With ωB97M-V//ωB97X-D3(BJ), we obtain for gaseous GaH2I (name: dihydridoiodogallium) an I 5p character of the orbital vacated on vertical ionization of 91 %, a H 1s character of the orbital vacated on vertical ionization of 9 % and a root-mean-square radius of the orbital emptied on vertical ionisation of 1.7 Å.
With RPBE ΔSCF on r²SCAN+rVV10 geometries, we obtain for a surface Ru atom (bonded to O and 9 Ru, and to O of the adsorbate; 1.1 Å below the adsorbate-free surface's top heavy atom; one of 2 alike) beside reacted N2O (split into N2 (on Ru) and O (on Ru)) on Ru(0001), with a quarter layer of O in hcp hollows (2×2) (coverage 0.99 per nm²) (remark: other products may be lower) a binding energy of the Ru 3d5/2 photoemission line (zero at the Fermi level, calibrated using one measured line) of 280.27 eV and a Ru 3d5/2 chemical shift referenced to the substrate's own Ru 3d5/2 line of 0.27 eV.
Calculations on HF adsorbed on Ge(100)-(2×1), with one OH and one H on each dimer, and every OH on the same side of the row (coverage 0.78 per nm², intact) with r²SCAN+rVV10 (remark: not checked against measurements) yield a binding energy to the surface (negative if bound) of -0.81 eV.
With ωB97M-V//r²SCAN+rVV10, we obtain for the etch reaction 1/2 Al2O3(s) + 3 HCl(g) + 2 pyridine(g) → AlCl3(py)2(g) + 1.5 H2O(g) (py = pyridine) of Al2O3 bulk phase (space group R-3c) (remark: only r2SCAN+rVV10 has a lab check's verdict) an overall energy of reaction per atom etched of -0.92 eV.
Calculations on the reaction O-H* + AlMe3 → O-AlMe2* + CH4 (first ligand exchange) on hydroxylated anatase TiO2(001), OH_t density = 4.7 nm⁻² (t = terminal) (1.28 nm² cell) with r²SCAN+rVV10 (remark: this method missed its lab check on barriers) yield an activation barrier relative to the adsorbed state of 0.35 eV and a relative energy of the transition state (zero = separated reactants) of -1.04 eV.
With optB88-vdW//rev-vdW-DF2, we obtain for CH2NH/IrAl(110) with mixed Al/Ir termination (remark: the same calculation in rev-vdW-DF2 missed its lab check on binding energies) a harmonic Gibbs free energy of adsorption at 10 Pa and 200 °C of -0.21 eV, a harmonic Gibbs free energy of adsorption at 10 Pa and 300 °C of 0.07 eV and a harmonic Gibbs free energy of adsorption at 10 Pa and 400 °C of 0.34 eV.
Calculations on the reaction O-SiMe3* + SiCl4 → O-SiCl3* + SiMe3Cl (inhibitor's displacement; following O-H* + SiMe3(NMe2) → O-SiMe3* + HNMe2; the grafted Si is bonded to one O of the surface) on α-cristobalite SiO2(101) with 4.9 single silanols per nm² (1.63 nm² cell) with transition-state theory on ωB97M-V//r²SCAN+rVV10 (remark: not checked against measurements) yield a log10 of the surface reaction rate constant in s⁻¹, starting from the adsorbed state, at 300 °C of -13.9 and a log10 of the surface reaction rate constant in s⁻¹, starting from the adsorbed state, at 400 °C of -10.3.
Calculations on atomic F adlayer on W(110) (1.14 nm² cell) with optB88-vdW//rev-vdW-DF2 (remark: may be far too high, as forms that rebuild the surface were set aside) yield an average formation energy per adsorbate at a coverage of 22.8 nm⁻², relative to gas-phase F2 of -3.03 eV.